{"compound": "NbMoSn4", "space_group": "I4/mcm, no. 140", "method": "SevenNet-l3i5 (machine-learned potential)", "ΔHf [eV/atom]": -0.01}
{"compound": "Ba2PdCuP2", "space_group": "P-6m2, no. 187", "method": "HSE", "remark": "doubtful: it includes the strain energy of another functional's geometry", "ΔHf [eV/atom]": -0.98}
{"compound": "BaSrCa2Au4In4", "space_group": "C2/m", "method": "GGA-PBEsol", "ΔHf [eV/atom]": -0.64}
{"compound": "PtSn2V2Se10", "space_group": "Cm, no. 8", "method": "r²SCAN+rVV10", "ΔHf [eV/atom]": -0.54}